Simulation summary

Calculations on AlTiTaO6 (P42nm, no. 102) with LAK (remark: doubtful: it includes the strain energy of another functional's geometry) yield a formation energy of -3.32 eV atom⁻¹.